DFT results

When H atom transfer from adsorbed HCN to the Si-terminated (112) surface of tetragonal MoSi2, leaving CN* is calculated with rev-vdW-DF2 (remark: this method missed its lab check), the apparent activation barrier, referenced to the gas-phase reactant is -0.33 eV.

When the reaction 3 IrCl(CO)3(g) + 13/2 SiH4(g) → Ir3Si5(s) + 3/2 SiCl2(g) + 9 CO(g) + 13 H2(g) is calculated with RPBE//rev-vdW-DF2 (remark: this method missed its lab check, putting depositions too far uphill), the electronic energy of reaction is 1.16 eV, the ΔG_rxn (200 °C, each gas at 1 bar) is -7.69 eV, the ΔG_rxn (300 °C, each gas at 1 bar) is -9.34 eV and the ΔG_rxn (400 °C, each gas at 1 bar) is -11.01 eV.

We ran r2SCAN-D4//ωB97X-D3(BJ) on I⁻ formation via the gas-phase ion-pair process BaI + e → I⁻ + Ba⁺ + e (remark: not checked against measurements; the neutral has a lower form) and found that its reaction threshold energy from thermochemistry at 0 K is 5.55 eV.

We ran RPBE-D3//r2SCAN+rVV10 on Br2 adsorbed on OH-terminated amorphous Al2O3 (7.2 OH nm⁻²) (coverage 0.90 per nm², intact) (remark: not checked against measurements; one small patch, and a learned potential made the glass; the surface is metastable, as it has a lower form; a bond of the surface opens) and found that its binding energy to the surface (negative if bound) is -0.91 eV.

We ran HSE06 (partly with r2SCAN force constants) + T-matrix and Boltzmann transport on a silicon-on-aluminum substitution (SiAl) in zinc blende aluminum phosphide (charge +1, no free-carrier scattering, 1e20 defects/cm³, 300 K, relaxation-time approximation) (remark: the same calculation in r2SCAN missed its lab check on dopants that give free carriers; the defect's scattering is probably a little low) and found that its frequency at which the cumulative κL reaches 50% of its total is 2.8 THz and its MFP at the 50% point of the phonon thermal conductivity accumulation function is 250 nm.

When the reaction O-H* + HfCl4 → O-HfCl3* + HCl at a full inhibitor layer of butyl(dimethylamino)dimethylsilane (bound by SiMe2(nBu)(NMe2) + H* → SiC6H15* + C2H7N; 2.1 per nm²) on amorphous SiO2 surface with an OH density of 4.1 nm⁻² (1.45 nm² cell) is calculated with rev-vdW-DF2//r2SCAN+rVV10 (remark: not checked against measurements; one patch of a glass that a learned potential made; the slab has a lower form), the energy of the adsorbed products relative to the separated reactants is 0.03 eV.

We ran ωB97M-V//r2SCAN+rVV10 on the etch step *Hf + *OH + HF(g) → *Hf-F + H2O(g) (HF turning OH into H2O) on hydroxylated m-HfO2(-111) with 2.3 terminal and 2.3 bridging OH/nm² (1.31 nm² cell) (remark: not checked against measurements; a barrierless path may exist; a higher saddle may lie on the way; a lower path may exist; the saddle covers only a later part of the step; the saddle covers only part of the step) and found that its reverse barrier height referenced to the adsorbed products is 0.08 eV.

We ran B3LYP-D4/C-PCM on the transition state in the aqueous oxidation of the Ge-Si bond of Ge(SiH3)(OH)2-SiH3 (a cluster model of SiGe) by Br2 (3 further explicit waters, etchant at 1 mol/L, one-step oxidation; at this point: Ge-Br forms, Si-Br forms, Ge-Si breaks and Br-Br breaks) and found that its Ge(central)–Si(leaving) bond length is 2.619 angstrom, its modulus of the imaginary frequency ωi is 152 cm⁻¹, its forming Ge–Br bond distance is 2.971 angstrom and its angle θ between the incipient bond and the bond to the leaving group (LG) is 62 degrees.

When an O atom (bonded to 2 Ga and 1 Zn; 3.87 Å from the defect) at an O vacancy (charge +2; the missing O was bonded to 1 In, 1 Ga and 2 Zn; nearest metals Ga at 2.2 Å, In at 2.4 Å, Zn at 2.7 Å, Zn at 2.9 Å and Ga at 3.3 Å) in non-crystalline InGaZnO4 formed by cooling at 270 kelvin per picosecond is calculated with LAK on r2SCAN geometries (remark: such values missed their lab check; a learned potential made the glass), the ¹⁷O quadrupolar coupling constant C_Q is 4.22 MHz.

We ran r2SCAN+rVV10 with HSE06 band edges on cobalt at an interstitial site (Co_i) in zinc telluride (with the pure elements as reservoirs) (remark: a lower state may be missing; not checked against measurements) and found that its formation energy with the Fermi level at midgap is 2.02 eV and its most stable charge state with the Fermi level at midgap is 1 e.

We ran DFT-r2SCAN on an In atom (bonded to 6 O; to 5 O without the defect; 2.76 Å from the defect) at interstitial H (charge -1; as a hydroxyl; nearest metals Ga at 2.5 Å, Ga at 2.6 Å, In at 2.7 Å, In at 2.7 Å and In at 2.8 Å) in amorphous oxide with a metal composition of In:Ga:Zn = 2:1:1 (remark: such values missed their lab check, which had only other elements; a learned potential made the glass; metals trap two of the electrons, and in HSE06 such forms are almost never as stable as charge +1; includes a lasting rearrangement of the glass) and found that its ¹¹⁵In NQCC (C_Q) is 232 MHz and its quadrupolar asymmetry is 0.35.

When an adlayer of Cp on Al-terminated γ-TiAl(110) (1.83 nm² cell) is calculated with RPBE//rev-vdW-DF2 (remark: not checked against measurements), the mean formation energy per adsorbate at 0.5 per nm², against CH4(g) and H2(g) is 6.52 eV, the mean formation energy per adsorbate at 1.1 per nm², against CH4(g) and H2(g) is 6.54 eV, the mean formation energy per adsorbate at 1.6 per nm², against CH4(g) and H2(g) is 6.54 eV, the mean formation energy per adsorbate at 2.2 per nm², against CH4(g) and H2(g) is 6.56 eV, the mean formation energy per adsorbate at 2.7 per nm², against CH4(g) and H2(g) is 6.79 eV and the mean formation energy per adsorbate at 3.3 per nm², against CH4(g) and H2(g) is 6.95 eV.

We ran HSE06 on r2SCAN geometries on an excess Na atom in non-crystalline TeO2 (charge +1, Fermi level at mid-gap, mean over cells' lowest sites) (remark: not checked against measurements; a learned potential made the glass) and found that its E_sol (ref. free Na atom) is -3.34 eV.

When Ge on C's site in 4H-SiC (P63mc) (4H polytype, hexagonal (h) C site, neutral, 1e20 defects/cm³, averaged over directions) is calculated with r2SCAN + T-matrix and Boltzmann transport (remark: this method missed its lab check), the κph at T = 200 K is 304 W m-1 K-1, the κph at T = 400 K is 134 W m-1 K-1 and the κph at T = 600 K is 91.6 W m-1 K-1.

We ran ωB97M-V//ωB97X-D3(BJ) on gaseous Se(NMe2) (name: (dimethylamido)selenium) (remark: not checked against measurements) and found that its ionization energy without geometry relaxation is 7.81 eV, its ionization energy (adiabatic) is 7.75 eV, its vertical electron affinity (VEA) is 0.85 eV, its adiabatic EA is 1.40 eV and its anion VDE is 1.73 eV.

We ran r2SCAN on HSE06 geometries on a vacant hafnium site (VHf) in hafnon (hafnium silicate) (charge -3, spin 1/2, about Cs symmetry, nucleus: Si with 4 O at 1.58 to 1.66 Å, 3.24 Å from the atom with the most spin) (remark: this charge is never the stable one) and found that its integrated spin magnetization in the atom's Voronoi volume is -0.001 electrons.

We ran ωB97M-V//PBE0-D3(BJ) on the gas-phase reaction Ti(OMe)3(OtBu) → Ti(OH)(OMe)3 + Me2C=CH2 (remark: not checked against measurements) and found that its enthalpy of activation, ΔH‡, at T = 298 K for one step is 221.9 kJ mol⁻¹, its single-step Gibbs free energy barrier at 298 K and 1 bar is 222 kJ mol⁻¹, its single-step Gibbs free energy barrier at 500 K and 1 bar is 221 kJ mol⁻¹ and its single-step Gibbs free energy barrier at 700 K and 1 bar is 219 kJ mol⁻¹.

When the reaction CCO* → C2* + O* on Mo(110) is calculated with RPBE//rev-vdW-DF2, the activation barrier relative to the adsorbed reactant is 0.72 eV.

We ran r2SCAN + T-matrix and Boltzmann transport on magnesium at an interstitial site (Mg_i) in cubic boron nitride (charge +2, no free-carrier scattering, 1e20 defects/cm³) (remark: this method missed its lab check on dopants that give free carriers; the defect's scattering is probably a little low) and found that its avg. phonon-defect relaxation rate 1/τ_def (f = 3 THz) is 1.1 ns⁻¹, its avg. phonon-defect relaxation rate 1/τ_def (f = 4 THz) is 4.1 ns⁻¹, its avg. phonon-defect relaxation rate 1/τ_def (f = 6 THz) is 37 ns⁻¹, its avg. phonon-defect relaxation rate 1/τ_def (f = 8 THz) is 290 ns⁻¹, its avg. phonon-defect relaxation rate 1/τ_def (f = 12 THz) is 340 ns⁻¹ and its avg. phonon-defect relaxation rate 1/τ_def (f = 16 THz) is 160 ns⁻¹.

When a B atom (bonded to 3 H, and to 2 Ni and Al of the surface) of intact adsorbed BH3 on bare NiAl (110) substrate (coverage 1.08 per nm²) is calculated with RPBE ΔSCF on r2SCAN+rVV10 geometries (remark: its lab check passed, but had no case like this), the binding energy of the B 1s photoemission line (zero at the Fermi level, calibrated using one measured line) is 188.44 eV.

We ran r2SCAN + harmonic transition-state theory on O migration by the interstitial mechanism in Rh (Fm-3m) (under 1 bar of O2, as if the solution stayed dilute and no compound formed) (remark: this method missed its lab check on diffusivities) and found that its log10 P (permeability in atoms/m/s, T = 100 °C) is -17.2, its log10 P (permeability in atoms/m/s, T = 400 °C) is -1.5 and its log10 P (permeability in atoms/m/s, T = 800 °C) is 5.8.

When ZrO2:Sn (3.12 cat%) in the monoclinic P21/c phase (stress-free, one quasi-random Zr31SnO64 cell) is calculated with DFT-HSE06 (remark: not checked against measurements), the calculated energy band gap (counting any defect levels) is 5.18 eV.

We ran r2SCAN with a full core hole on an O atom (neighbours In at 2.07 Å (which has 5 O), Zn at 2.08 Å (4 O), In at 2.11 Å (6 O), In at 2.18 Å (6 O)) in amorphous oxide with a metal composition of In:Ga:Zn = 2:1:2 (defect-free, quenched sample 4, 1 eV broadening, energy scale calibrated to ZnO's measured peak) (remark: not checked against measurements; a learned potential made the glass) and found that its absolute height of the 1st of 2 peaks in the oxygen K-edge absorption spectrum is 1.00 Mb and its X-ray absorption cross-section σ at the 2nd of 2 O K-edge peaks is 0.95 Mb.

When heavily tin-doped 3C-SiC (F-43m) with 1.56% carbon-site substitution (7.6×10²⁰ cm⁻³) (periodic array of neutral dopants, at the undoped r2SCAN lattice, no spin-orbit coupling) is calculated with HSE06 on r2SCAN geometries (remark: not checked against measurements), the calculated mean energy of the second-lowest impurity band in the gap (above the valence band edge) is 1.09 eV, the calculated bottom of the second-lowest impurity band in the gap (above the valence band edge) is 1.00 eV, the calculated top of the second-lowest impurity band in the gap (above the valence band edge) is 1.22 eV, the filling of the second-lowest impurity band in the gap is 100 %, the share on Sn of the second-lowest impurity band in the gap is 32 % and the share on Sn's neighbors of the second-lowest impurity band in the gap is 20 %.